Simulation summary

Within rev-vdW-DF2, solid Fe(tmeda)(C6H14N3)2 (C6H14N3 has SMILES CC[N-]N=NC(C)(C)C) (molecular crystal, space group Pna21, 4 formula units per primitive cell, an ordered model of a disordered crystal) is found to have a mean r(Fe–N) of 2.186 angstrom, a smallest intermolecular H–H separation of 2.13 angstrom, an intermolecular d_min(C···H) of 2.81 angstrom and a smallest intermolecular C–C separation of 3.56 angstrom.